Ba2HFCl2 (space group P-4m2)
functional: vdW-DF2
remark: without LO-TO splitting
top optical phonon: 818 cm⁻¹

Rb2AuF (space group R-3m)
functional: SG4
hole mass (harmonic mean over directions): 1.870 m_e

In2AlAsSb2 (space group I-4m2), +4.5% biaxial strain parallel to (001)
functional: PBEsol
lowest optical phonon at the zone centre (negative if imaginary): 47.98 cm⁻¹
mean lattice thermal conductivity at 300 K: 10.87 W/(m K)
lattice thermal conductivity across the c axis at 300 K: 12.42 W/(m K)
mean lattice thermal conductivity at 300 K with a single isotope of each element: 10.91 W/(m K)

CsKRb2Br4F4 (space group Amm2)
functional: GAM
remark: doubtful: it includes the strain energy of another functional's geometry
energy of formation: -1.86 eV per atom

GaAl2As2P (space group I-4m2)
functional: HLE17
mean electron mass: 0.15 electron masses

SnHfO3 (space group P21/m)
functional: r2SCAN
volume: 14.3 Å³ per atom

AgHg2GaSe3S (space group Cm)
functional: PBEsol
energy of formation: -0.32 eV per atom

RbYTe2 (space group P-3m1)
functional: MACE-MPA-0 (machine-learned potential)
shear modulus (Hill average): 14.94 GPa
Young's modulus (Hill average): 37.38 GPa
elastic constant C11: 48.88 GPa
elastic constant C12: 16.32 GPa
elastic constant C13: 12.22 GPa
elastic constant C33: 46.31 GPa

GaSb2O4Br (space group P4/mmm), at the lattice parameters of InSb2O4Br
functional: r²SCAN+D4
median energy of the optical transitions: 5.890 eV

Zn2SnSiSb4 (space group I-4)
functional: r2SCAN
remark: doubtful
mean electron mass: 0.29 electron masses

TiRuTe (space group F-43m)
functional: GW (G0W0@r²SCAN)
calculated band gap: 1.24 eV

V2GaC MAX phase, -1.5% biaxial strain parallel to (0001)
functional: SevenNet-0 (machine-learned potential)
lowest optical phonon at the zone centre (negative if imaginary): 57.80 cm⁻¹

MoWB (space group Cmcm)
functional: r2SCAN
resistivity at 300 K: 14.9 μΩ cm

MgCdGe2P4 (space group I-4)
functional: MS0
energy of formation: -0.26 eV per atom

BaHBrCl (space group Pm), at 2 GPa
functional: HISS+SOC
calculated band gap: 6.91 eV

ordered PdIn0.5Al0.5 (space group Fm-3m)
functional: HSE06
density of states within about 0.2 eV of the Fermi level: 0.256 states/eV per atom
mean Fermi velocity: 13.12 10⁵ m/s

K2SnWO6 (space group Fm-3m)
functional: r²SCAN50
calculated band gap: 7.87 eV

BaMg2Cu2 (space group I4/mmm), -1.5% [001] uniaxial strain
functional: r²SCAN+SOC
remark: doubtful
energy relative to the unstrained cell: 0.636 meV/atom

ordered Mg0.5Zn0.5Se (space group P3m1), -3% [0001] uniaxial strain, lateral dimensions fixed
functional: HLE17
calculated smallest direct gap: 2.613 eV

AlInGa4P2As4 (space group C222)
functional: PBEsol
remark: doubtful
static permittivity: 14.4

Pt2Se3Te (space group P3m1)
functional: r²SCAN+D3(BJ)
density of states within about 0.2 eV of the Fermi level: 0.254 states/eV per atom

PtIrNi2Al4 (space group Pmm2)
functional: PBEsol
energy of formation: -0.79 eV per atom

ZrNbRu2 (space group P4/mmm)
functional: optB86b-vdW
energy of formation: -0.39 eV per atom

LaPdZn2Si (space group Imm2)
functional: PBEsol
remark: without LO-TO splitting
top optical phonon: 311 cm⁻¹

wurtzite ZnS (space group P63mc), -3% uniaxial strain along [1-100]
functional: WC
energy relative to the unstrained cell: 5.213 meV/atom
uniaxial stress, positive in tension: -2.767 GPa

CsCdTlCl6 (space group P312)
functional: PBEsol
lowest optical phonon at the zone centre (negative if imaginary): 41.22 cm⁻¹
mean electronic relative permittivity: 2.987
long-wavelength refractive index (mean over directions): 1.728

Cu2ZnGeS3Te (space group Cm)
functional: N12
hole mass (harmonic mean over directions): 0.293 m_e
shear modulus (Hill average): 32.14 GPa
Young's modulus (Hill average): 83.80 GPa
Poisson's ratio (Hill average): 0.303
longitudinal speed of sound in a polycrystal: 4.755 km/s

HgNi (space group Pm-3m), -2.25% biaxial strain parallel to (001)
functional: HISS
lowest optical phonon at the zone centre (negative if imaginary): 180.4 cm⁻¹

CsTlHgS2 (space group P2/c)
functional: HSE06
remark: doubtful
hole mass (harmonic mean over directions): 0.973 m_e

alpha-tungsten(VI) oxide (space group P4/ncc), -3% [110] uniaxial strain
functional: DSH
calculated band gap: 3.19 eV
experiment: unstrained WO3 (phase not stated): band gap 2.7 eV (indirect, approximate)

Li5Pd (space group P-62m)
functional: r2SCAN
volume: 16.1 Å³ per atom

MgPd2Al (space group Fm-3m)
functional: LDA
volume: 14.2 Å³ per atom